Simulation summary

Si₂H₆ on the clean bixbyite In₂O₃(111) surface (molecularly adsorbed at 0.56 per nm²) was studied in r²SCAN+rVV10 (remark: at best metastable, as a reacted form is lower in r2SCAN+rVV10), where its energy cost of deforming the surface to its adsorbed geometry equals 0.03 eV, its deformation energy of the adsorbate equals 0.12 eV, its interaction energy between the distorted adsorbate and distorted surface equals -0.86 eV and its E_ads,nl (nonlocal dispersion part of the adsorption energy) equals -0.29 eV.
the reaction cyclo[C(CH)CCCHCH]* → CHCCHCHCC* on Al-terminated D023-ZrAl3(110) was studied in r²SCAN+rVV10//rev-vdW-DF2 (remark: not checked against measurements), where its energy of reaction with all species adsorbed separately equals 0.75 eV.